Calculated properties

formula	symmetry	theory	result
ordered InGa$_{0.5}$Al$_{0.5}$O$_3$	P-6m2	mBJ	calculated lowest direct bandgap 3.937 eV
beta-Pd$_3$Mg	-	revPBE	electronic DOS in a window of about ±0.2 eV centered on the Fermi energy 0.950 states/eV per atom